We ran r²SCAN on Sb diffusion via vacancies in CuAl2 intermetallic (space group I4/mcm, #140) (on the Al sublattice, in a pair with one Al vacancy) and found that its m_Sb at the TS is 0 μB, its relaxation volume ΔV_rel at the transition state is 9.9 Å³, its nearest antimony-copper distance at the transition state is 2.63 Å and its nearest antimony-aluminum distance at the transition state is 2.75 Å.
When an extra Sb atom in amorphous Ti37Al27C36 (relaxed from the largest voids, mean over sites) is calculated with r²SCAN (remark: a learned potential made the glass), the magnetic moment of Sb at the saddle point of the lowest-barrier hop is 0 μB and the dNN(Sb) at the saddle point of the lowest-barrier hop is 2.56 Å.